- ordered In0.25Ga0.75Sb (space group R3m, No. 160): HISS calculated band gap 0.6 eV [observed: In0.25Ga0.75Sb (alloy, F-43m): band gap 0.5 eV (polycrystal, 300 K, electrical and optical)]
- SnSr2O3Se (space group Ama2, No. 40): PBEsol0+SOC calculated smallest direct gap 3.851 eV